compound & symmetry & functional & remark & bulk over shear modulus & longitudinal sound speed [km/s] & transverse sound speed [km/s] & mean sound speed [km/s] & Debye temperature [K] & minimum lattice thermal conductivity [W/(m K)] \\
\hline
As$_2$MnNiSr & I$\bar{4}$m2, no. 119 & r2SCAN meta-GGA & metallic, and in good metals electrons carry most of the heat & 2.17 & 4.05 & 2.16 & 2.41 & 266 & 0.64 \\
CMg$_3$Y$_3$ & Fd$\bar{3}$m, no. 227 & r2SCAN meta-GGA & metallic, and in good metals electrons carry most of the heat & 1.77 & 5.48 & 3.11 & 3.46 & 361 & 0.80 \\
Ni$_5$Ta & F$\bar{4}$3m, no. 216 & r2SCAN meta-GGA & metallic, and in good metals electrons carry most of the heat & 2.08 & 5.94 & 3.21 & 3.59 & 472 & 1.3 \\
Al$_6$Ir$_5$Pd & Cmmm, no. 65 & r2SCAN meta-GGA & metallic, and in good metals electrons carry most of the heat & 3.95 & 5.01 & 2.18 & 2.46 & 307 & 0.92 \\
Ca2ScGaSe5 & Cmc21 & r2SCAN meta-GGA & - & 1.83 & 4.26 & 2.40 & 2.66 & 274 & 0.60 \\
Ba5Ir2O9 & P321 & r2SCAN meta-GGA & - & 2.32 & 4.20 & 2.20 & 2.46 & 287 & 0.74 \\
CsF$_4$Rh & P$\bar{1}$, no. 2 & r2SCAN meta-GGA & - & 2.47 & 2.68 & 1.37 & 1.54 & 174 & 0.43 \\
kesterite-type Ag$_2$GeS$_4$Zn & - & r2SCAN meta-GGA & - & 3.54 & 4.41 & 2.00 & 2.25 & 241 & 0.60 \\
Al$_2$CuPd$_3$ & P4/mmm, no. 123 & r2SCAN meta-GGA & metallic, and in good metals electrons carry most of the heat & 4.44 & 5.04 & 2.10 & 2.38 & 295 & 0.89 \\
BRh$_6$Sn$_4$ & P6$_3$/mmc, no. 194 & r2SCAN meta-GGA & metallic, and in good metals electrons carry most of the heat & 2.12 & 5.21 & 2.80 & 3.13 & 362 & 0.91 \\
As$_4$Ba$_3$Cu$_2$ & C2/m, no. 12 & r2SCAN+rVV10 & metallic, and in good metals electrons carry most of the heat & 1.75 & 3.93 & 2.24 & 2.49 & 249 & 0.53 \\
GeIr$_4$Zn$_2$Zr & P4/mmm, no. 123 & r2SCAN meta-GGA & metallic, and in good metals electrons carry most of the heat & 2.71 & 4.81 & 2.39 & 2.68 & 326 & 0.89 \\